Computed values

Formula	Symmetry	Method	Mean electron effective mass [m_e]
strontium arsenide (Sr3As2)	R-3c	HISS	0.21